1. orthorhombic ZnCo₇B₄ (space group Pmm2, #25): r²SCAN+DMFT at 600 K with a fixed double counting, paramagnetic, with an assumed rate for phonons electrical resistivity at 600 K from dynamical mean-field theory 131 μΩ·cm
2. orthorhombic Fe₃N (space group C222₁, #20), double counting: fixed, bands: r2scan, kelvin: 600: r²SCAN+DMFT at 600 K with a fixed double counting, paramagnetic, with an assumed rate for phonons electrical resistivity at 600 K from dynamical mean-field theory 105 μΩ·cm
3. hexagonal Fe₃GeTe₂ (space group P6₃/mmc, #194), double counting: fixed, bands: r2scan, kelvin: 600: r²SCAN+DMFT at 600 K with a fixed double counting, paramagnetic, with an assumed rate for phonons electrical resistivity at 600 K from dynamical mean-field theory 251 μΩ·cm
4. hexagonal Zn₃Mn (space group P6₃/mmc, #194), double counting: fixed, bands: r2scan, kelvin: 600: r²SCAN+DMFT at 600 K with a fixed double counting, paramagnetic, with an assumed rate for phonons electrical resistivity at 600 K from dynamical mean-field theory 203 μΩ·cm, DMFT Seebeck coefficient at 600 K 3 uV/K